Computed values

| Crystal | System | Method | Remark | Si-Si distance in the transition state (breaking bond) [Å] | Magnitude of the transition state's imaginary frequency (rigid slab) [cm-1] | Net Bader charge on the adsorbate in the transition state [e] | Zero-point correction to the forward barrier [eV] |
|---|---|---|---|---|---|---|---|
| the reaction Si3H8* → SiH3SiH2* + SiH3* on Si-terminated tetragonal MoSi2(112) precovered with 8.1 Cl per nm² | 1.24 nm² cell | rev-vdW-DF2 | the layer has a lower arrangement that the search missed; the surface itself rearranges; the layer rearranges into a higher form than its reference, and a lower one may exist; may include a further rebuilding of the surface; DFT didn't follow the whole path | 2.52 | 38 | -0.02 | -0.06 |